Compound & System & Functional & Remark & Result \\
\hline
reaction Ni(CH2CHCH2)2* → Ni(CH2CHCH2)* + CH2CHCH2* on Ni-terminated δ-Ni2Si(100) (axes b < a < c) precovered with 5.7 Cl per nm² & in-plane cell area 1.05 nm² & harmonic transition-state theory on r2SCAN+rVV10//rev-vdW-DF2 & the same calculation in rev-vdW-DF2 missed its lab check on clean surfaces' barriers; the saddle has no imaginary mode on a rigid slab; close to its periodic image, so may depend on the cell's size; may be too fast, as any rise to the separated fragments isn't counted & log10 of the forward rate constant in s⁻¹ at 200 °C 7.4; log10 of the forward rate constant in s⁻¹ at 300 °C 8.3; log10 of the forward rate constant in s⁻¹ at 400 °C 9.0; decadic logarithm of the reactive sticking coefficient at 300 °C in the absence of blocking by the layer 0.0 \\
reaction Ni(Me-amd)2* → Ni(CH3NC(CH3)NCH2)(Me-amd)* + H* on Al/Ni-terminated NiAl(110) precovered with 21.9 Ni per nm² & 1.64 nm² cell, Me-amd: N,N'-dimethylacetamidinate & harmonic transition-state theory on RPBE//rev-vdW-DF2 & the surface itself rearranges; may include the slab's own magnetism; the program warned about an electronic state; may be too fast, as any rise to the separated fragments isn't counted & log10 of the forward rate constant in s⁻¹ at 200 °C 6.3; log10 of the forward rate constant in s⁻¹ at 300 °C 7.7; log10 of the forward rate constant in s⁻¹ at 400 °C 8.6 \\
reaction Co(CH3N(CH2)CH2CH2N(CH3)CH3)* → Co* + CH3N(CH2)CH2CH2N(CH3)CH3* on Al/Co-terminated CoAl(110) precovered with 2.2 I per nm² & in-plane cell area 0.91 nm² & harmonic transition-state theory on RPBE//rev-vdW-DF2 & the barrier may be too high, as the path starts above the reactants' lowest state; only an estimate, as no saddle converged & log10 of the forward rate constant in s⁻¹ at 200 °C -2.3; log10 of the forward rate constant in s⁻¹ at 300 °C 0.4; log10 of the forward rate constant in s⁻¹ at 400 °C 2.3; log10 of the backward rate constant in site⁻¹ s⁻¹ at 300 °C and unit coverages 5.7 \\
H2* + F* → HF* + H* on RuAl (110), mixed Al–Ru terminated surface & - & harmonic transition-state theory on RPBE//rev-vdW-DF2 & DFT didn't follow the whole path; the saddle is mainly another motion than the bond's breaking & log10 of the forward reaction rate per site in s⁻¹ at unit coverages and 200 °C 4.2; log10 of the forward reaction rate per site in s⁻¹ at unit coverages and 300 °C 5.7; log10 of the forward reaction rate per site in s⁻¹ at unit coverages and 400 °C 6.8; log10 of the backward rate constant in site⁻¹ s⁻¹ at 300 °C and unit coverages 9.7 \\
surface reaction MoO2I2_ads → MoOI2_ads + O_ads on Mo(321) with 7.2 × 10¹⁴ cm⁻² of preadsorbed CH3 & in-plane cell area 1.11 nm² & harmonic transition-state theory on rev-vdW-DF2 & this method missed its lab check on clean surfaces' barriers; the layer rearranges into a higher form than its reference, and a lower one may exist; the saddle has no imaginary mode on a rigid slab; the search may have missed a lower arrangement of the layer; may be too fast, as any rise to the separated fragments isn't counted & log10 of the forward rate constant in s⁻¹ at 200 °C 7.0; log10 of the forward rate constant in s⁻¹ at 300 °C 7.9; log10 of the forward rate constant in s⁻¹ at 400 °C 8.6 \\
reaction Pt(MeCp)* + O* → Pt* + cyclo[C(CH3)(O)CHCHCHCH]* on Pt(111) & - & harmonic transition-state theory on optB88-vdW//rev-vdW-DF2 & the same calculation in rev-vdW-DF2 missed its lab check on barriers; the saddle is only one stage's, and another may be higher; the barrier may be too low, as DFT didn't follow the whole path; DFT didn't follow the whole path & log10 of the forward reaction rate per site in s⁻¹ at unit coverages and 200 °C -2.6; log10 of the forward reaction rate per site in s⁻¹ at unit coverages and 300 °C -0.2; log10 of the forward reaction rate per site in s⁻¹ at unit coverages and 400 °C 1.5; log10 of the backward rate constant in site⁻¹ s⁻¹ at 300 °C and unit coverages 5.1 \\
the reaction Ir(CH2CHCHCH2)(Cp)* → Ir(CH2CHCCH2)(Cp)* + H* on Ir(211) precovered with 7.7 CO per nm² & 1.82 nm² cell & harmonic transition-state theory on r2SCAN+rVV10//rev-vdW-DF2 & the same calculation in rev-vdW-DF2 missed its lab check on clean surfaces' barriers; may be too fast, as any rise to the separated fragments isn't counted & log10 of the forward rate constant in s⁻¹ at 200 °C 5.1; log10 of the forward rate constant in s⁻¹ at 300 °C 6.5; log10 of the forward rate constant in s⁻¹ at 400 °C 7.6; decadic logarithm of the reactive sticking coefficient at 300 °C in the absence of blocking by the layer 0.0 \\
SiF2I_ads → SiFI_ads + F_ads on silicon-terminated Mo5Si3(110) & - & harmonic transition-state theory on r2SCAN+rVV10//rev-vdW-DF2 & the same calculation in rev-vdW-DF2 missed its lab check on barriers & log10 of the forward rate constant in s⁻¹ at 200 °C 6.3; log10 of the forward rate constant in s⁻¹ at 300 °C 7.4; log10 of the forward rate constant in s⁻¹ at 400 °C 8.2; log10 of the backward rate constant in site⁻¹ s⁻¹ at 300 °C and unit coverages 7.6 \\
reaction RuO4* → RuO3* + O* on Ru/Si-terminated CsCl-type RuSi(110) precovered with 12.3 O per nm² & in-plane cell area 0.97 nm² & harmonic transition-state theory on RPBE//rev-vdW-DF2 & the surface itself rearranges; the layer rearranges into a higher form than its reference, and a lower one may exist; an adsorbed state may be short-lived; the layer has a lower arrangement that the search missed; the barrier may be too high, as the path starts above the reactants' lowest state; the search may have missed a lower arrangement of the layer; may include a further rebuilding of the surface; an earlier saddle may be higher; may be too fast, as any rise to the separated fragments isn't counted & log10 of the forward rate constant in s⁻¹ at 200 °C 6.6; log10 of the forward rate constant in s⁻¹ at 300 °C 7.7; log10 of the forward rate constant in s⁻¹ at 400 °C 8.5 \\
reaction SiHBr3* → SiHBr2* + Br* on Si-terminated ZrSi2(021) (axes c < a < b) & - & harmonic transition-state theory on RPBE//rev-vdW-DF2 & the saddle is mainly another motion than the bond's breaking; the reactant is unbound in this method, so this means little & log10 of the forward rate constant in s⁻¹ at 200 °C 8.8; log10 of the forward rate constant in s⁻¹ at 300 °C 9.4; log10 of the forward rate constant in s⁻¹ at 400 °C 9.8 \\
H2* → 2 H* on dmpd-precovered Ru(10-15) (1.8 dmpd nm⁻²) & 1.69 nm² cell, dmpd: 2,4-dimethylpentadienyl & harmonic transition-state theory on r2SCAN+rVV10//rev-vdW-DF2 & the same calculation in rev-vdW-DF2 missed its lab check on clean surfaces' barriers; an adsorbed state may be short-lived; it may split as it lands & log10 of the forward rate constant in s⁻¹ at 200 °C 13.0; log10 of the forward rate constant in s⁻¹ at 300 °C 13.1; log10 of the forward rate constant in s⁻¹ at 400 °C 13.1 \\
elementary step *SiI2CH3 → *SiICH3 + *I over Sc/Si-terminated ScSi(010) (lattice parameters ordered c < a < b) & - & harmonic transition-state theory on r2SCAN+rVV10//rev-vdW-DF2 & the same calculation in rev-vdW-DF2 missed its lab check on barriers; further bonds break past the saddle & log10 of the forward rate constant in s⁻¹ at 200 °C 5.9; log10 of the forward rate constant in s⁻¹ at 300 °C 7.3; log10 of the forward rate constant in s⁻¹ at 400 °C 8.2 \\
reaction Ni(tmeda)(C2H5)Cl* + H* → Ni(tmeda)Cl* + C2H6* on Al-terminated Ni2Al3(10-11) & tmeda: tetramethylethylenediamine & harmonic transition-state theory on RPBE//rev-vdW-DF2 & a bond is so stretched that an adsorbate may be little more than its pieces; a pose with a barely broken bond is lower & log10 of the forward reaction rate per site in s⁻¹ at unit coverages and 200 °C -0.5; log10 of the forward reaction rate per site in s⁻¹ at unit coverages and 300 °C 2.0; log10 of the forward reaction rate per site in s⁻¹ at unit coverages and 400 °C 3.8 \\
reaction CH3* → CH2* + H* on Si-terminated TaSi2(10-12) precovered with 7.9 CH3 per nm² & in-plane cell area 1.53 nm² & harmonic transition-state theory on optB88-vdW//rev-vdW-DF2 & the same calculation in rev-vdW-DF2 missed its lab check on clean surfaces' barriers; the surface itself rearranges; the layer rearranges into a higher form than its reference, and a lower one may exist; the layer has a lower arrangement that the search missed & log10 of the forward rate constant in s⁻¹ at 200 °C 7.3; log10 of the forward rate constant in s⁻¹ at 300 °C 8.2; log10 of the forward rate constant in s⁻¹ at 400 °C 8.9 \\
CF3C(O)CC(CF)O(ads) → CC(O)CC(CF3)O(ads) + F(ads) on Al/Cu-terminated θ-CuAl2(101) & - & harmonic transition-state theory on RPBE//rev-vdW-DF2 & - & log10 of the forward rate constant in s⁻¹ at 200 °C 11.4; log10 of the forward rate constant in s⁻¹ at 300 °C 11.8; log10 of the forward rate constant in s⁻¹ at 400 °C 12.0; log10 of the backward rate constant in site⁻¹ s⁻¹ at 300 °C and unit coverages -7.7 \\
the reaction MoOCl4* → MoCl4* + O* on Si-terminated Mo3Si(110) precovered with 5.2 I per nm² & 1.35 nm² cell & harmonic transition-state theory on RPBE//rev-vdW-DF2 & the layer rearranges into a higher form than its reference, and a lower one may exist; may be too fast, as any rise to the separated fragments isn't counted & log10 of the forward rate constant in s⁻¹ at 200 °C -10.1; log10 of the forward rate constant in s⁻¹ at 300 °C -6.3; log10 of the forward rate constant in s⁻¹ at 400 °C -3.6; decadic logarithm of the reactive sticking coefficient at 300 °C in the absence of blocking by the layer -20.3 \\